At the r2SCAN + spin-orbit coupling level, electrons in pseudowollastonite-type BaGeO3 [C2/c] shows a Seebeck coefficient at 300 K (doping 1e+18 per cm³) of -394 μV/K, a Seebeck coefficient at 300 K (doping 1e+19 per cm³) of -204 μV/K and a Seebeck coefficient at 300 K (doping 1e+20 per cm³) of -64 μV/K. At the r2SCAN + spin-orbit coupling level, electrons in cubic CsCdCl3 [Pm-3m] shows a Seebeck coefficient at 300 K (doping 1e+18 per cm³) of -328 μV/K, a Seebeck coefficient at 300 K (doping 1e+19 per cm³) of -147 μV/K and a Seebeck coefficient at 300 K (doping 1e+20 per cm³) of -40 μV/K. At the r2SCAN + spin-orbit coupling level, electrons in LiUO₂(AsO₄)·4H₂O [#85] (remark: The electrons are so heavy that they may hop rather than move in bands, which the calculation assumes) shows a Seebeck coefficient at 300 K (doping 1e+18 per cm³) of -802 μV/K, a Seebeck coefficient at 300 K (doping 1e+19 per cm³) of -603 μV/K, a Seebeck coefficient at 300 K (doping 1e+20 per cm³) of -404 μV/K and a Seebeck coefficient at 300 K (doping 1e+21 per cm³) of -200 μV/K. According to r2SCAN + spin-orbit coupling, holes in Sm(OH)2Cl [Pnma] has a Seebeck coefficient at 300 K (doping 1e+18 per cm³) of 584 μV/K, a Seebeck coefficient at 300 K (doping 1e+19 per cm³) of 387 μV/K, a Seebeck coefficient at 300 K (doping 1e+20 per cm³) of 204 μV/K and a Seebeck coefficient at 300 K (doping 1e+21 per cm³) of 80 μV/K. At the HSE06 + spin-orbit coupling level, holes in InAl₂N₃ [#36] shows a Seebeck coefficient at 300 K (doping 1e+18 per cm³) of 638 μV/K, a Seebeck coefficient at 300 K (doping 1e+19 per cm³) of 444 μV/K, a Seebeck coefficient at 300 K (doping 1e+20 per cm³) of 274 μV/K and a Seebeck coefficient at 300 K (doping 1e+21 per cm³) of 150 μV/K. At the HSE06 + spin-orbit coupling level, electrons in triclinic tungstic oxide shows a Seebeck coefficient at 300 K (doping 1e+18 per cm³) of -560 μV/K, a Seebeck coefficient at 300 K (doping 1e+19 per cm³) of -362 μV/K, a Seebeck coefficient at 300 K (doping 1e+20 per cm³) of -165 μV/K and a Seebeck coefficient at 300 K (doping 1e+21 per cm³) of -27 μV/K. According to r2SCAN + spin-orbit coupling, holes in Sr₂LaNbO₆ [#14] (remark: The holes are so heavy that they may hop rather than move in bands, which the calculation assumes) has a Seebeck coefficient at 300 K (doping 1e+18 per cm³) of 777 μV/K, a Seebeck coefficient at 300 K (doping 1e+19 per cm³) of 579 μV/K, a Seebeck coefficient at 300 K (doping 1e+20 per cm³) of 381 μV/K and a Seebeck coefficient at 300 K (doping 1e+21 per cm³) of 184 μV/K. At the r2SCAN + spin-orbit coupling level, holes in TiCoRuAl [#216] (remark: The undoped crystal's own electrons and holes change the coefficient by 10 μV/K or more up to 10¹⁹ per cm³ at 300 K, up to 10²⁰ at 600 K and up to 10²⁰ at 900 K, and the second set's often at heavier doping and lower temperature too. Those values hang on the gap, and on giving electrons and holes the same relaxation time. HSE06 gives these bands a gap of 0.80 eV) shows a Seebeck coefficient at 300 K (doping 1e+18 per cm³) of 36 μV/K, a Seebeck coefficient at 300 K (doping 1e+19 per cm³) of 210 μV/K, a Seebeck coefficient at 300 K (doping 1e+20 per cm³) of 109 μV/K and a Seebeck coefficient at 300 K (doping 1e+21 per cm³) of 29 μV/K.